- τ-Zr(HPO4)2: r²SCAN conduction-band density-of-states effective mass 1.6 m_e, conduction band effective density of states Nc at room temperature 4.9e+19 cm^-3, energy difference between the first and second conduction bands 0.04 eV, hole eff. mass 4.6 m_e, mdh* 11 m_e, Nv at room temperature 9e+20 cm^-3
- YAgO2 in Pnma: r²SCAN conduction-band density-of-states effective mass 0.90 m_e, conduction band effective density of states Nc at room temperature 2.2e+19 cm^-3, energy difference between the first and second conduction bands 0.36 eV, hole eff. mass 1.3 m_e, mdh* 2.3 m_e, Nv at room temperature 8.9e+19 cm^-3